Computed values

| Crystal | Space group | Case | Method | Remark | Result |
|---|---|---|---|---|---|
| Mg at the coincidence interface of Mo(110) with N-terminated WC-type TaN(0001) | - | most stable site, one solute atom per 1.05 nm², matched at 15:14 surface cells, rotated by 0.4°, TaN strained by 1.4% and -0.7% | r2SCAN meta-GGA | an idealized interface, with no sites tried inside the TaN | r_min(Mg–N) measured from the solute 2.15 angstrom; r_min(Mg–Mo) measured from the solute 2.72 angstrom; r_min(Mg–Ta) measured from the solute 2.76 angstrom; atoms-in-molecules (AIM) charge of the Mg solute atom 1.64 e; Mg solute Voronoi volume 14.3 Å^3 |
| rearranged clean β-Si₃N₄(0001) following N → 3 Br substitution at 1.3 sites/nm² | - | removal of one surface atom as SiBr4(g), cell area 1.50 nm² | RPBE//r2SCAN+rVV10 | not checked against measurements; a rebuilt layer, which a real surface needn't reach; an upper bound | E_rem, lowest value among the sites found, any ligands sourced from the surface 7.36 eV |
| a-In-Zn-O (cation ratio In:Zn = 1:5) | - | O atom (bonded to 4 Zn at 1.88 to 2.01 Å), non-defective cell, melt-quench realization 4 | LAK on r2SCAN geometries | such values missed their lab check; a learned potential made the glass | C_Q(¹⁷O) 1.12 MHz |
| antipolar orthorhombic (Pbca) Hf0.5Zr0.5O2 with Se on 1.56% of the anion sites | - | stress-free, Hf₁₆Zr₁₆O₆₃Se SQS supercell, one configuration | r2SCAN+rVV10 | - | volume per cation 33.66 Å^3 |
| ScAl7N8 | Cm | interstitial K, an ordered alloy | DD-RSH-CAM | this charge state isn't settled | nearest-neighbor K-N distance (charge state +1) 2.20 angstrom; nearest-neighbor K-N distance (charge state -1) 2.33 angstrom |
| trigonal Ta₂N | P3̄1m | gallium in an interstitial position | optB86b-vdW on r2SCAN geometries | not checked against measurements; it pushes an atom of N off its site | E_sol(Ga) vs. bulk Ga 5.36 eV |
| aqueous reaction of OH⁻ with [BF₃-OSiH₃]⁻ (a cluster representing borosilicate glass) that breaks the B–O bond | - | 3 extra explicit H2O, [etchant] = 1 M, direct route, no adduct | ωB97M-V/SMD//B3LYP-D4 | this method missed its lab check; continuum solvation is poor at so high a charge | electronic energy of the reactant complex relative to the isolated reactants -30.4 kJ/mol; electronic energy of the transition state relative to the separated reactants (B-O forms, B-O breaks and H transfer) 137.5 kJ/mol; electronic energy of the product complex relative to the isolated reactants -59.9 kJ/mol |
| gaseous MoCl2Br2 | - | name: dibromodichloromolybdenum | G0W0@ωB97X-D3(BJ)//ωB97X-D3(BJ) | not checked against measurements | E_B of occupied level 7 (numbered from the HOMO, degenerate levels grouped) 12.4 eV; E_B of occupied level 8 (numbered from the HOMO, degenerate levels grouped) 12.6 eV; E_B of occupied level 9 (numbered from the HOMO, degenerate levels grouped) 12.8 eV; E_B of occupied level 10 (numbered from the HOMO, degenerate levels grouped) 13.0 eV; E_B of occupied level 11 (numbered from the HOMO, degenerate levels grouped) 13.0 eV; E_B of occupied level 12 (numbered from the HOMO, degenerate levels grouped) 13.1 eV |
| hexagonal SiC | P6₃mc | Cl_C at the C core of the basal-plane 90° Shockley partial dislocation, 4H polytype, Burgers vector 1/3⟨1-100⟩, line along ⟨11-20⟩, glide plane (0001), core structure: glide set, with the single-period reconstruction, one defect per 12.3 Å of line | HSE06 on r2SCAN geometries | the same calculation in r2SCAN missed its lab check in Si; the clean core has a lower form, which was corrected for | binding energy to the dislocation (positive = attractive) at a Fermi level 0.51 eV above the VBM 1.56 eV; binding energy to the dislocation (positive = attractive) at a Fermi level 2.61 eV above the VBM 4.04 eV |
| Br-terminated Ge(100)-(2×1), one Br per dimer atom | - | etch step (*Ge)GeBr3 + F(g) → *Ge• + GeBr3F(g) (F• breaking the last Ge-Ge back bond; once the site has reacted with 2 Br2), cell area 1.28 nm² | rev-vdW-DF2//r2SCAN+rVV10 | not checked against measurements; includes the strain of a crowded layer; other bonds change too | net reaction energy including product desorption, relative to the separated reactants -5.34 eV; ΔE_rxn (separated reactants → adsorbed products, before desorption) -5.70 eV; desorption energy of the volatile product 0.36 eV |
| subsurface interstitial F under the stepped Rh(211) surface | - | the most weakly bound atom of an adsorbed layer of 5.6 F atoms/nm² (4 per cell), with the others left on the surface, most stable site 2.15 to 4.3 Å deep | RPBE on rescaled rev-vdW-DF2 geometries | the same calculation in rev-vdW-DF2 missed its lab check on pure metals | E − E(F on surface) 4.57 eV |
| heterogeneous reaction TiI₄(gas) + 2 SiCl₄(gas) + 6 H₂(gas) → TiSi₂(solid) + 8 HCl(gas) + 4 HI(gas) | - | - | rev-vdW-DF2 | this method missed its lab check, putting depositions too far uphill | reaction energy (electronic) 8.72 eV; Gibbs reaction energy at 200 °C, all gases at 1 bar each 6.32 eV; Gibbs reaction energy at 300 °C, all gases at 1 bar each 5.85 eV; Gibbs reaction energy at 400 °C, all gases at 1 bar each 5.37 eV |